Relaxed structures from a DFT study of Al(CH3)2 adsorbed on Al/Cu-terminated η2-CuAl(001) (axes b < c < a)

They can include metastable forms and reference structures, such as a clean host or a free molecule. Learned potentials proposed many of the starting structures, and made any amorphous part.

A slab (Al61C2Cu55H6), relaxed in rev-vdW-DF2 with the first 80 atoms held:
124
Lattice="11.861 0 0 -5.7262 10.3872 0 0 0 30" pbc="T T F"
Al 3.222 1.439 6
Cu 5.719 1.651 6.026
Al -0.295 3.516 6
Cu 2.202 3.728 6.026
Al 8.048 5.594 6
Cu -1.315 5.806 6.026
Al 4.531 7.671 6
Cu 7.028 7.883 6.026
Al 1.013 9.749 6
Cu 3.511 9.961 6.026
Al 8.217 1.863 6.053
Al 4.699 3.94 6.053
Al 1.182 6.018 6.053
Al -2.335 8.095 6.053
Al 6.008 10.173 6.053
Cu 1.074 1.818 7.314
Cu 9.417 3.895 7.314
Cu 5.9 5.973 7.314
Cu 2.382 8.05 7.314
Cu -1.135 10.128 7.314
Cu 10.333 1.429 7.399
Cu 6.815 3.507 7.399
Cu 3.298 5.584 7.399
Cu -0.219 7.662 7.399
Cu -3.737 9.739 7.399
Al 5.745 1.694 8.638
Al 2.228 3.772 8.638
Al -1.29 5.849 8.638
Al 7.054 7.926 8.638
Al 3.536 10.004 8.638
Al 2.954 0.985 8.86
Al -0.563 3.063 8.86
Al 7.78 5.14 8.86
Al 4.263 7.217 8.86
Al 0.745 9.295 8.86
Al 0.163 0.276 9.083
Al 8.507 2.353 9.083
Al 4.989 4.431 9.083
Al 1.472 6.508 9.083
Al -2.046 8.586 9.083
Cu 7.436 0.541 10.321
Cu 3.919 2.618 10.321
Cu 0.401 4.696 10.321
Cu -3.116 6.773 10.321
Cu 5.227 8.851 10.321
Cu 4.834 0.152 10.406
Cu 1.317 2.229 10.406
Cu -2.201 4.307 10.406
Cu 6.143 6.384 10.406
Cu 2.625 8.462 10.406
Al 9.552 0.107 11.668
Cu 0.189 0.319 11.694
Al 2.686 0.531 11.72
Al 6.035 2.185 11.668
Cu 8.532 2.397 11.694
Al -0.832 2.608 11.72
Al 2.517 4.262 11.668
Cu 5.015 4.474 11.694
Al 7.512 4.686 11.72
Al -1 6.34 11.668
Cu 1.497 6.551 11.694
Al 3.995 6.763 11.72
Al -4.518 8.417 11.668
Cu -2.02 8.629 11.694
Al 0.477 8.841 11.72
Cu 7.404 0.486 12.982
Cu 3.886 2.564 12.982
Cu 0.369 4.641 12.982
Cu -3.148 6.718 12.982
Cu 5.195 8.796 12.982
Cu 4.802 0.097 13.067
Cu 1.284 2.175 13.067
Cu -2.233 4.252 13.067
Cu 6.111 6.33 13.067
Cu 2.593 8.407 13.067
Al 0.214 0.362 14.305
Al 8.557 2.44 14.305
Al 5.04 4.517 14.305
Al 1.523 6.595 14.305
Al -1.995 8.672 14.305
Al 2.262 3.848 14.529
Al -1.248 5.91 14.53
Al 7.086 7.993 14.532
Al 3.577 10.065 14.528
Al 5.756 1.706 14.623
Al 2.943 1.037 14.739
Al 4.287 7.263 14.736
Al 0.795 9.307 14.731
Al -0.527 3.116 14.752
Al 7.81 5.191 14.767
Cu 7.688 0.977 16.139
Cu 10.259 1.29 16.063
Cu 4.164 3.041 16.108
Cu 6.699 3.396 16.116
Cu 3.242 5.44 16.085
Cu -0.313 7.521 16.068
Cu -3.82 9.59 16.077
Cu 0.67 5.143 16.171
Cu -2.876 7.197 16.177
Cu 5.488 9.299 16.165
Al 8.996 3.127 17.022
Al 0.593 1 17.118
Al 1.896 7.23 17.109
Al -1.611 9.327 17.121
Cu 3.042 1.144 17.233
Cu 4.335 7.409 17.225
Cu 0.838 9.452 17.222
Cu -0.439 3.233 17.255
Al 2.033 3.401 17.319
Cu 7.846 5.281 17.304
Al -1.508 5.486 17.327
Al 6.783 7.496 17.286
Al 3.303 9.651 17.32
Al 5.299 5.135 17.44
Al 5.525 1.334 17.537
Al 6.632 3.303 18.801
C 5.016 4.532 19.535
H 4.614 5.565 19.524
H 4.162 3.855 19.686
H 8.782 2.402 19.98
C 7.945 3.057 20.272
H 5.633 4.547 20.453
H 8.372 4.017 20.602
H 7.441 2.58 21.129

A slab (Al61C2Cu55H6), relaxed in rev-vdW-DF2 with the first 80 atoms held:
124
Lattice="11.861 0 0 -5.7262 10.3872 0 0 0 30" pbc="T T F"
Al 3.222 1.439 6
Cu 5.719 1.651 6.026
Al -0.295 3.516 6
Cu 2.202 3.728 6.026
Al 8.048 5.594 6
Cu -1.315 5.806 6.026
Al 4.531 7.671 6
Cu 7.028 7.883 6.026
Al 1.013 9.749 6
Cu 3.511 9.961 6.026
Al 8.217 1.863 6.053
Al 4.699 3.94 6.053
Al 1.182 6.018 6.053
Al -2.335 8.095 6.053
Al 6.008 10.173 6.053
Cu 1.074 1.818 7.314
Cu 9.417 3.895 7.314
Cu 5.9 5.973 7.314
Cu 2.382 8.05 7.314
Cu -1.135 10.128 7.314
Cu 10.333 1.429 7.399
Cu 6.815 3.507 7.399
Cu 3.298 5.584 7.399
Cu -0.219 7.662 7.399
Cu -3.737 9.739 7.399
Al 5.745 1.694 8.638
Al 2.228 3.772 8.638
Al -1.29 5.849 8.638
Al 7.054 7.926 8.638
Al 3.536 10.004 8.638
Al 2.954 0.985 8.86
Al -0.563 3.063 8.86
Al 7.78 5.14 8.86
Al 4.263 7.217 8.86
Al 0.745 9.295 8.86
Al 0.163 0.276 9.083
Al 8.507 2.353 9.083
Al 4.989 4.431 9.083
Al 1.472 6.508 9.083
Al -2.046 8.586 9.083
Cu 7.436 0.541 10.321
Cu 3.919 2.618 10.321
Cu 0.401 4.696 10.321
Cu -3.116 6.773 10.321
Cu 5.227 8.851 10.321
Cu 4.834 0.152 10.406
Cu 1.317 2.229 10.406
Cu -2.201 4.307 10.406
Cu 6.143 6.384 10.406
Cu 2.625 8.462 10.406
Al 9.552 0.107 11.668
Cu 0.189 0.319 11.694
Al 2.686 0.531 11.72
Al 6.035 2.185 11.668
Cu 8.532 2.397 11.694
Al -0.832 2.608 11.72
Al 2.517 4.262 11.668
Cu 5.015 4.474 11.694
Al 7.512 4.686 11.72
Al -1 6.34 11.668
Cu 1.497 6.551 11.694
Al 3.995 6.763 11.72
Al -4.518 8.417 11.668
Cu -2.02 8.629 11.694
Al 0.477 8.841 11.72
Cu 7.404 0.486 12.982
Cu 3.886 2.564 12.982
Cu 0.369 4.641 12.982
Cu -3.148 6.718 12.982
Cu 5.195 8.796 12.982
Cu 4.802 0.097 13.067
Cu 1.284 2.175 13.067
Cu -2.233 4.252 13.067
Cu 6.111 6.33 13.067
Cu 2.593 8.407 13.067
Al 0.214 0.362 14.305
Al 8.557 2.44 14.305
Al 5.04 4.517 14.305
Al 1.523 6.595 14.305
Al -1.995 8.672 14.305
Al 5.778 1.76 14.53
Al 2.276 3.839 14.528
Al 7.087 7.992 14.527
Al 3.578 10.065 14.532
Al -1.283 5.865 14.626
Al -0.511 3.08 14.741
Al 7.767 5.19 14.73
Al 4.293 7.263 14.738
Al 2.983 1.043 14.753
Al 0.774 9.345 14.762
Cu 10.242 1.285 16.076
Cu 6.735 3.358 16.067
Cu 0.657 5.12 16.124
Cu 3.202 5.466 16.075
Cu -2.858 7.205 16.139
Cu -0.259 7.509 16.121
Cu -3.824 9.607 16.062
Cu 7.691 0.958 16.178
Cu 4.178 3.069 16.17
Cu 5.491 9.295 16.165
Al -1.609 9.386 17.028
Al 0.587 1.002 17.118
Al 8.943 3.092 17.12
Al 5.413 5.151 17.11
Cu -0.469 3.216 17.233
Cu 7.867 5.298 17.221
Cu 4.392 7.375 17.232
Cu 3.041 1.175 17.256
Al 5.529 1.329 17.326
Al 1.995 3.417 17.317
Al 6.854 7.553 17.32
Cu 0.832 9.429 17.292
Al 3.288 9.562 17.287
Al 1.943 7.121 17.433
Al -1.51 5.48 17.533
Al -0.3 7.385 18.799
H 2.499 6.087 19.34
C 1.566 6.638 19.561
H 0.96 5.878 20.087
H -2.064 8.793 20.091
H 1.843 7.439 20.263
C -1.071 8.382 20.329
H -0.425 9.218 20.637
H -1.193 7.696 21.184

A slab (Al61C2Cu55H6), relaxed in rev-vdW-DF2 with the first 80 atoms held:
124
Lattice="11.861 0 0 -5.7262 10.3872 0 0 0 30" pbc="T T F"
Al 3.222 1.439 6
Cu 5.719 1.651 6.026
Al -0.295 3.516 6
Cu 2.202 3.728 6.026
Al 8.048 5.594 6
Cu -1.315 5.806 6.026
Al 4.531 7.671 6
Cu 7.028 7.883 6.026
Al 1.013 9.749 6
Cu 3.511 9.961 6.026
Al 8.217 1.863 6.053
Al 4.699 3.94 6.053
Al 1.182 6.018 6.053
Al -2.335 8.095 6.053
Al 6.008 10.173 6.053
Cu 1.074 1.818 7.314
Cu 9.417 3.895 7.314
Cu 5.9 5.973 7.314
Cu 2.382 8.05 7.314
Cu -1.135 10.128 7.314
Cu 10.333 1.429 7.399
Cu 6.815 3.507 7.399
Cu 3.298 5.584 7.399
Cu -0.219 7.662 7.399
Cu -3.737 9.739 7.399
Al 5.745 1.694 8.638
Al 2.228 3.772 8.638
Al -1.29 5.849 8.638
Al 7.054 7.926 8.638
Al 3.536 10.004 8.638
Al 2.954 0.985 8.86
Al -0.563 3.063 8.86
Al 7.78 5.14 8.86
Al 4.263 7.217 8.86
Al 0.745 9.295 8.86
Al 0.163 0.276 9.083
Al 8.507 2.353 9.083
Al 4.989 4.431 9.083
Al 1.472 6.508 9.083
Al -2.046 8.586 9.083
Cu 7.436 0.541 10.321
Cu 3.919 2.618 10.321
Cu 0.401 4.696 10.321
Cu -3.116 6.773 10.321
Cu 5.227 8.851 10.321
Cu 4.834 0.152 10.406
Cu 1.317 2.229 10.406
Cu -2.201 4.307 10.406
Cu 6.143 6.384 10.406
Cu 2.625 8.462 10.406
Al 9.552 0.107 11.668
Cu 0.189 0.319 11.694
Al 2.686 0.531 11.72
Al 6.035 2.185 11.668
Cu 8.532 2.397 11.694
Al -0.832 2.608 11.72
Al 2.517 4.262 11.668
Cu 5.015 4.474 11.694
Al 7.512 4.686 11.72
Al -1 6.34 11.668
Cu 1.497 6.551 11.694
Al 3.995 6.763 11.72
Al -4.518 8.417 11.668
Cu -2.02 8.629 11.694
Al 0.477 8.841 11.72
Cu 7.404 0.486 12.982
Cu 3.886 2.564 12.982
Cu 0.369 4.641 12.982
Cu -3.148 6.718 12.982
Cu 5.195 8.796 12.982
Cu 4.802 0.097 13.067
Cu 1.284 2.175 13.067
Cu -2.233 4.252 13.067
Cu 6.111 6.33 13.067
Cu 2.593 8.407 13.067
Al 0.214 0.362 14.305
Al 8.557 2.44 14.305
Al 5.04 4.517 14.305
Al 1.523 6.595 14.305
Al -1.995 8.672 14.305
Al 5.786 1.764 14.533
Al 2.27 3.836 14.523
Al -1.249 5.942 14.506
Al 3.578 10.07 14.521
Al 7.086 7.963 14.575
Al 2.992 1.035 14.748
Al -0.534 3.104 14.743
Al 4.254 7.266 14.72
Al 0.768 9.35 14.745
Al 7.85 5.175 14.775
Cu -0.32 7.548 16.037
Cu -3.787 9.601 16.025
Cu 10.245 1.283 16.058
Cu 6.734 3.384 16.082
Cu 3.215 5.436 16.06
Cu 7.685 0.977 16.176
Cu 4.189 3.06 16.191
Cu 0.661 5.119 16.157
Cu -2.884 7.227 16.206
Cu 5.495 9.271 16.17
Al 0.59 0.953 17.107
Al 8.913 3.047 17.144
Al 5.425 5.186 17.142
Al 1.856 7.206 17.117
Cu 3.041 1.123 17.244
Cu -0.465 3.179 17.246
Al -1.523 5.385 17.207
Cu 4.311 7.371 17.209
Cu 0.822 9.433 17.242
Al 5.477 1.238 17.268
Al 1.999 3.369 17.296
Cu 7.875 5.326 17.315
Al 3.303 9.611 17.295
Al 6.764 7.615 17.529
Al -1.691 9.19 17.516
Al -2.836 7.346 18.933
H -4.7 9.346 19.547
C 7.08 8.249 19.551
H 6.016 7.982 19.701
H -1.196 5.912 20.356
C -2.182 6.369 20.535
H -4.321 7.878 20.487
H -2.872 5.564 20.83
H -2.074 7.068 21.382

A slab (Al61C2Cu55H6), relaxed in rev-vdW-DF2 with the first 80 atoms held:
124
Lattice="11.861 0 0 -5.7262 10.3872 0 0 0 30" pbc="T T F"
Al 3.222 1.439 6
Cu 5.719 1.651 6.026
Al -0.295 3.516 6
Cu 2.202 3.728 6.026
Al 8.048 5.594 6
Cu -1.315 5.806 6.026
Al 4.531 7.671 6
Cu 7.028 7.883 6.026
Al 1.013 9.749 6
Cu 3.511 9.961 6.026
Al 8.217 1.863 6.053
Al 4.699 3.94 6.053
Al 1.182 6.018 6.053
Al -2.335 8.095 6.053
Al 6.008 10.173 6.053
Cu 1.074 1.818 7.314
Cu 9.417 3.895 7.314
Cu 5.9 5.973 7.314
Cu 2.382 8.05 7.314
Cu -1.135 10.128 7.314
Cu 10.333 1.429 7.399
Cu 6.815 3.507 7.399
Cu 3.298 5.584 7.399
Cu -0.219 7.662 7.399
Cu -3.737 9.739 7.399
Al 5.745 1.694 8.638
Al 2.228 3.772 8.638
Al -1.29 5.849 8.638
Al 7.054 7.926 8.638
Al 3.536 10.004 8.638
Al 2.954 0.985 8.86
Al -0.563 3.063 8.86
Al 7.78 5.14 8.86
Al 4.263 7.217 8.86
Al 0.745 9.295 8.86
Al 0.163 0.276 9.083
Al 8.507 2.353 9.083
Al 4.989 4.431 9.083
Al 1.472 6.508 9.083
Al -2.046 8.586 9.083
Cu 7.436 0.541 10.321
Cu 3.919 2.618 10.321
Cu 0.401 4.696 10.321
Cu -3.116 6.773 10.321
Cu 5.227 8.851 10.321
Cu 4.834 0.152 10.406
Cu 1.317 2.229 10.406
Cu -2.201 4.307 10.406
Cu 6.143 6.384 10.406
Cu 2.625 8.462 10.406
Al 9.552 0.107 11.668
Cu 0.189 0.319 11.694
Al 2.686 0.531 11.72
Al 6.035 2.185 11.668
Cu 8.532 2.397 11.694
Al -0.832 2.608 11.72
Al 2.517 4.262 11.668
Cu 5.015 4.474 11.694
Al 7.512 4.686 11.72
Al -1 6.34 11.668
Cu 1.497 6.551 11.694
Al 3.995 6.763 11.72
Al -4.518 8.417 11.668
Cu -2.02 8.629 11.694
Al 0.477 8.841 11.72
Cu 7.404 0.486 12.982
Cu 3.886 2.564 12.982
Cu 0.369 4.641 12.982
Cu -3.148 6.718 12.982
Cu 5.195 8.796 12.982
Cu 4.802 0.097 13.067
Cu 1.284 2.175 13.067
Cu -2.233 4.252 13.067
Cu 6.111 6.33 13.067
Cu 2.593 8.407 13.067
Al 0.214 0.362 14.305
Al 8.557 2.44 14.305
Al 5.04 4.517 14.305
Al 1.523 6.595 14.305
Al -1.995 8.672 14.305
Al 5.786 1.759 14.523
Al 2.266 3.836 14.528
Al -1.253 5.916 14.523
Al 7.076 7.959 14.59
Al 3.554 10.039 14.59
Al 2.981 1.031 14.742
Al -0.536 3.108 14.742
Al 7.832 5.158 14.735
Al 0.736 9.349 14.735
Al 4.292 7.266 14.756
Cu 10.293 1.281 16.071
Cu 6.736 3.361 16.061
Cu 3.213 5.44 16.078
Cu -0.308 7.521 16.061
Cu 5.48 9.278 16.12
Cu -3.848 9.632 16.071
Cu 7.692 0.979 16.168
Cu 4.172 3.055 16.164
Cu 0.661 5.128 16.165
Cu -2.856 7.208 16.167
Al 8.935 3.044 17.122
Al 5.434 5.164 17.113
Al 1.899 7.252 17.112
Al -1.649 9.294 17.122
Cu 3.029 1.129 17.238
Cu -0.473 3.198 17.238
Cu 7.884 5.278 17.236
Cu 4.357 7.377 17.238
Cu 0.816 9.452 17.236
Al 5.506 1.305 17.296
Al 1.958 3.314 17.256
Al -1.515 5.452 17.297
Al 0.501 0.848 17.493
Al 6.914 7.562 17.458
Al 3.284 9.706 17.461
Al 5.364 9.084 19.012
H 0.835 1.431 19.524
C 0.283 0.478 19.635
H 11.273 0.769 20.246
H -4.756 10.248 20.238
H 4.387 7.405 20.696
C 4.94 8.35 20.807
H 5.854 8.142 21.385
H 4.314 9.043 21.39

A slab (Al61C2Cu55H6), relaxed in rev-vdW-DF2 with the first 80 atoms held:
124
Lattice="11.861 0 0 -5.7262 10.3872 0 0 0 30" pbc="T T F"
Al 3.222 1.439 6
Cu 5.719 1.651 6.026
Al -0.295 3.516 6
Cu 2.202 3.728 6.026
Al 8.048 5.594 6
Cu -1.315 5.806 6.026
Al 4.531 7.671 6
Cu 7.028 7.883 6.026
Al 1.013 9.749 6
Cu 3.511 9.961 6.026
Al 8.217 1.863 6.053
Al 4.699 3.94 6.053
Al 1.182 6.018 6.053
Al -2.335 8.095 6.053
Al 6.008 10.173 6.053
Cu 1.074 1.818 7.314
Cu 9.417 3.895 7.314
Cu 5.9 5.973 7.314
Cu 2.382 8.05 7.314
Cu -1.135 10.128 7.314
Cu 10.333 1.429 7.399
Cu 6.815 3.507 7.399
Cu 3.298 5.584 7.399
Cu -0.219 7.662 7.399
Cu -3.737 9.739 7.399
Al 5.745 1.694 8.638
Al 2.228 3.772 8.638
Al -1.29 5.849 8.638
Al 7.054 7.926 8.638
Al 3.536 10.004 8.638
Al 2.954 0.985 8.86
Al -0.563 3.063 8.86
Al 7.78 5.14 8.86
Al 4.263 7.217 8.86
Al 0.745 9.295 8.86
Al 0.163 0.276 9.083
Al 8.507 2.353 9.083
Al 4.989 4.431 9.083
Al 1.472 6.508 9.083
Al -2.046 8.586 9.083
Cu 7.436 0.541 10.321
Cu 3.919 2.618 10.321
Cu 0.401 4.696 10.321
Cu -3.116 6.773 10.321
Cu 5.227 8.851 10.321
Cu 4.834 0.152 10.406
Cu 1.317 2.229 10.406
Cu -2.201 4.307 10.406
Cu 6.143 6.384 10.406
Cu 2.625 8.462 10.406
Al 9.552 0.107 11.668
Cu 0.189 0.319 11.694
Al 2.686 0.531 11.72
Al 6.035 2.185 11.668
Cu 8.532 2.397 11.694
Al -0.832 2.608 11.72
Al 2.517 4.262 11.668
Cu 5.015 4.474 11.694
Al 7.512 4.686 11.72
Al -1 6.34 11.668
Cu 1.497 6.551 11.694
Al 3.995 6.763 11.72
Al -4.518 8.417 11.668
Cu -2.02 8.629 11.694
Al 0.477 8.841 11.72
Cu 7.404 0.486 12.982
Cu 3.886 2.564 12.982
Cu 0.369 4.641 12.982
Cu -3.148 6.718 12.982
Cu 5.195 8.796 12.982
Cu 4.802 0.097 13.067
Cu 1.284 2.175 13.067
Cu -2.233 4.252 13.067
Cu 6.111 6.33 13.067
Cu 2.593 8.407 13.067
Al 0.214 0.362 14.305
Al 8.557 2.44 14.305
Al 5.04 4.517 14.305
Al 1.523 6.595 14.305
Al -1.995 8.672 14.305
Al -1.241 5.915 14.535
Al 7.092 7.995 14.527
Al 3.58 10.082 14.538
Al 5.771 1.706 14.608
Al 2.233 3.826 14.568
Al 2.978 1.013 14.72
Al -0.562 3.124 14.749
Al 7.809 5.201 14.754
Al 4.299 7.273 14.76
Al 0.806 9.325 14.751
Cu -3.824 9.6 16.039
Cu 10.272 1.294 16.09
Cu 4.156 3.055 16.076
Cu 6.741 3.382 16.058
Cu 3.226 5.445 16.066
Cu -0.305 7.536 16.072
Cu 7.702 1.014 16.213
Cu 0.699 5.141 16.22
Cu -2.845 7.22 16.181
Cu 5.497 9.304 16.196
Al 8.962 3.096 17.108
Al 5.419 5.141 17.128
Al 1.908 7.282 17.076
Al -1.606 9.359 17.106
Al 0.624 1.026 17.17
Cu 3.028 1.143 17.186
Cu -0.424 3.23 17.255
Cu 7.888 5.306 17.259
Al -1.489 5.472 17.315
Cu 4.363 7.38 17.267
Al 6.835 7.545 17.307
Cu 0.822 9.508 17.251
Al 3.312 9.64 17.323
Al 5.583 1.456 17.549
Al 2.071 3.452 17.553
H 2.39 5.021 19.187
Al 3.604 2.034 19.301
C 2.662 4.018 19.563
H 3.64 4.228 20.042
H 1.937 3.764 20.352
H 4.011 0.408 21.242
C 3.54 1.399 21.162
H 2.497 1.308 21.508
H 4.064 2.081 21.849
